DFT results

| compound | space group | system | theory | remark | net spin moment of the cell [μB] | largest spin moment on one atom [μB] |
|---|---|---|---|---|---|---|
| rhombohedral ferric fluoride | - | neutral Fe vacancy, 32-atom supercell | r²SCAN | not the ground state; doubtful | 32 | 4.329 |
| Cd2 Mg1 Se4 Zn1 | R3m, No. 160 | As at the Se position (next to 3 Cd and 1 Mg), dopant: As, 25% | DFT-LDA | doubtful | 0.168 | 0.080 |
| wurtzite CdS | P63mc | Ag substituting for Cd, 1 in 18 | r²SCAN | doubtful: the moment doesn't fit the electron count, so bands are partly filled on this k-mesh | 0.778 | 0.133 |
| Ba2 Co1 O4 | Pnma, No. 62 | Fe at the Co position, 1 out of 4 | r²SCAN+rVV10 | not the ground state | 19 | 2.908 |
| ilmenite-type MgSnO3 | R-3 | Na substituting for Mg, 1 in 8 | GGA-PBEsol | - | 0.999 | 0.079 |
| As1 Nb4 P5 Ta2 | Imm2, No. 44 | Zr at the Nb position (site 4 of 4), dopant: Zr, 12.5% | TPSS | doubtful | 0.000 | 0.000 |
| germanium(IV) selenide (GeSe2) | Fdd2, No. 43 | Sb at the Ge position (site 1 of 2), 1 out of 12 | PBE+D3(BJ) | - | 0.988 | 0.182 |
| Ba4Zr3SnO12 | P4/mmm | neutral Zr vacancy (site 1 of 2), 40-atom cell | DFT-LDA | - | 3.911 | 0.539 |
| Al1 Ga1 N1 P1 | P3m1, No. 156 | neutral N vacancy (next to 4 Al), (0001) biaxial strain ε = -1% (indexed on the ordered crystal's axes), 32 atoms per cell | RPBE | doubtful | 0.262 | 0.016 |
| Al2 In1 N3 | P3m1, No. 156 | Cd at the Al position (site 2 of 4), 1 out of 12 | GGA-PBEsol | doubtful: the moment doesn't fit the electron count, so bands are partly filled on this k-mesh | 0.752 | 0.202 |
| C4 Si3 Sn1 | P-43m, No. 215 | neutral Sn interstitial, 32-atom supercell | GGA-PBE | doubtful: the moment doesn't fit the electron count, so bands are partly filled on this k-mesh | 0.507 | 0.049 |
| Ge5 N8 Sn1 | R-3m, No. 166 | Ga at the Ge position (4-fold site), dopant: Ga, 10% | PBEsol+D3(BJ) | - | 0.976 | 0.045 |
| Ge1 O4 Si1 | Cmmm, No. 65 | neutral Ge vacancy, +1.6% biaxial strain in the (001) plane ({001} in the parent tetragonal cell), 24-atom supercell | GGA-PBEsol | doubtful: the moment doesn't fit the electron count, so bands are partly filled on this k-mesh | 3.227 | 0.490 |
| Sc3Al2N5 | Immm | C substituting for N (next to 4 Al and 2 Sc), 10% C | GGA-PBEsol | doubtful | 0.358 | 0.089 |
| As1 In2 P1 | P-4m2, No. 115 | neutral As vacancy, 32-atom supercell | GGA-PBE | doubtful | 0.500 | 0.017 |
| F4 Mg1 Zn1 | Cmmm, No. 65 | neutral H in an interstitial position, -2% biaxial strain in the (001) plane ({001} in the parent tetragonal cell), 24-atom supercell | LAK | - | 1 | 0.368 |